TaRhGe (F-43m, #216) was studied in PBEsol, where its lowest optical phonon at the zone centre (negative if imaginary) equals 183.8 cm⁻¹, its mean electronic relative permittivity equals 19.32, its long-wavelength refractive index (mean over directions) equals 4.396 and its birefringence (extraordinary less ordinary index) equals 0.000. half-Heusler MgPtSb (F-43m) (+0.5% biaxial strain in the (110) plane) was studied in r2SCAN, where its lowest optical phonon at the zone centre (negative if imaginary) equals 131.4 cm⁻¹. Within PET-OMAD-S (machine-learned potential), HfTi4NbN6 (P4/mmm, #123) is found to have a lowest optical phonon at the zone centre (negative if imaginary) of -43.06 cm⁻¹. HfRu2B2 (I4/mmm, #139) was studied in PET-MAD-S 1.6 (machine-learned potential), where its lowest optical phonon at the zone centre (negative if imaginary) equals 105.5 cm⁻¹. Within HSE06, BeZnPbTe3 (Cc) is found to have a lowest optical phonon at the zone centre (negative if imaginary) of 29.75 cm⁻¹. Within PET-MAD-S 1.6 (machine-learned potential), ZnTi5 (P-6m2, #187) is found to have a lowest optical phonon at the zone centre (negative if imaginary) of 44.87 cm⁻¹. Ba2AgAu4Sb3 (P-4m2) was studied in PBEsol, where its lowest optical phonon at the zone centre (negative if imaginary) equals -34.18 cm⁻¹. Within PBEsol, BeCd2O3 (Imm2, #44) (-2.4% biaxial strain in the (001) plane, other dimensions held) is found to have a lowest optical phonon at the zone centre (negative if imaginary) of 53.04 cm⁻¹. Ca2AuN (R-3m) was studied in PBEsol, where its lowest optical phonon at the zone centre (negative if imaginary) equals 76.37 cm⁻¹. NaMg2AlS4 (I-42m, #121) (+2.4% biaxial strain in the (100) plane, other dimensions held) was studied in r²SCAN+D3(BJ), where its lowest optical phonon at the zone centre (negative if imaginary) equals 119.1 cm⁻¹, its mean electronic relative permittivity equals 3.726 and its long-wavelength refractive index (mean over directions) equals 1.930. cristobalite silica (P41212, #92) was studied in PBEsol, where its lowest optical phonon at the zone centre (negative if imaginary) equals 36.37 cm⁻¹. Within SevenNet-l3i5 (machine-learned potential), LiTiNO (Pmmn, #59) is found to have a lowest optical phonon at the zone centre (negative if imaginary) of 78.94 cm⁻¹.